{"compound": "GeSeTi", "space_group": "P4/nmm", "method": "r²SCAN", "formation energy [eV per atom]": -0.86}
{"compound": "FNPa", "space_group": "R3̄m", "method": "r²SCAN", "formation energy [eV per atom]": -2.86}
{"compound": "AlBN₄Y₂", "space_group": "I4̄", "method": "HSE06", "formation energy [eV per atom]": -1.15}
{"compound": "FeO₆WY", "space_group": "Pna2₁", "method": "r2SCAN+U", "formation energy [eV per atom]": -2.64}
{"compound": "AgSi2P3", "space_group": "Cc", "method": "r²SCAN", "formation energy [eV per atom]": -0.15}
{"compound": "MnTe₂", "space_group": "Pnnm", "method": "r²SCAN", "formation energy [eV per atom]": -0.38, "lab value": "MnTe2 (Pa-3): formation enthalpy -30 kcal/mol (298 K)"}
{"compound": "CuLiLu₂Se₄", "space_group": "P2/m", "method": "r2SCAN+rVV10", "formation energy [eV per atom]": -1.62}
{"compound": "Li₄O₅W", "space_group": "P1̄", "method": "r²SCAN", "formation energy [eV per atom]": -2.39}
{"compound": "O₄SnSr₂", "space_group": "Cmce", "method": "r²SCAN", "formation energy [eV per atom]": -2.64}
{"compound": "Ca₅O₁₀Si₂", "space_group": "P2₁/c", "method": "HSE06", "formation energy [eV per atom]": -2.91}
{"compound": "BeCu₄Y", "space_group": "P6̄m2", "method": "r²SCAN", "formation energy [eV per atom]": -0.17}
{"compound": "Zr2RuPd2Bi2", "space_group": "I4/mmm", "method": "r²SCAN", "formation energy [eV per atom]": -0.50}
{"compound": "B₃Cd₂Ti₂", "space_group": "Cmcm", "method": "r2SCAN+rVV10", "formation energy [eV per atom]": -0.67}
{"compound": "Ga₇LaNi", "space_group": "Cmcm", "method": "r²SCAN", "formation energy [eV per atom]": -0.41}
{"compound": "AuCu₁₆La₇O₃₂", "space_group": "P1", "method": "r2SCAN+U", "formation energy [eV per atom]": -1.67}
{"compound": "Rb2CdZn5O7", "space_group": "Pmn21", "method": "r2SCAN+rVV10", "formation energy [eV per atom]": -1.56}
{"compound": "Co₄Fe₃Zn", "space_group": "I4₁/amd", "method": "r²SCAN", "formation energy [eV per atom]": -0.15}
{"compound": "Hf₂MgO₅", "space_group": "Cmcm", "method": "r²SCAN", "formation energy [eV per atom]": -3.58}
{"compound": "ClH₃₂I₇N₈O₃₂", "space_group": "P4̄", "method": "HSE06+D3", "formation energy [eV per atom]": -0.39}
{"compound": "Sr2TaN3", "space_group": "C2/c", "method": "r2SCAN+rVV10", "formation energy [eV per atom]": -1.40}
{"compound": "Sn3Ge19Si4", "space_group": "P1", "method": "r2SCAN+rVV10", "formation energy [eV per atom]": 0.05}
{"compound": "BaCa₄Ru₈Si₈Sr", "space_group": "P4mm", "method": "r²SCAN", "formation energy [eV per atom]": -0.72}
{"compound": "Al₂Ga₄MnTa", "space_group": "P4/nmm", "method": "r²SCAN", "formation energy [eV per atom]": -0.09}
{"compound": "K2NiF4-type CoO₄Sr₂", "method": "r²SCAN", "formation energy [eV per atom]": -2.29}
{"compound": "BCTa", "space_group": "Cmcm", "method": "r²SCAN", "formation energy [eV per atom]": -0.35}
{"compound": "Ac₅Nd₃O₁₂", "space_group": "P3m1", "method": "r²SCAN", "formation energy [eV per atom]": -3.59}
{"compound": "Pd₂Re₅", "space_group": "R3̄m", "method": "r²SCAN", "formation energy [eV per atom]": 0.00}
{"compound": "HfMnO₃", "space_group": "R3c", "method": "r2SCAN+U", "formation energy [eV per atom]": -3.11}
{"compound": "Be₂CuN₅P₂", "space_group": "Cmc2₁", "method": "r2SCAN+rVV10", "formation energy [eV per atom]": -0.81}
{"compound": "MoO₅Si", "space_group": "P4/n", "method": "r2SCAN+U", "formation energy [eV per atom]": -2.39}
{"compound": "AgNiO₄V", "space_group": "P4₁22", "method": "r²SCAN", "formation energy [eV per atom]": -1.64}
{"compound": "PdTa₂", "space_group": "P4/nmm", "method": "r²SCAN", "formation energy [eV per atom]": -0.27}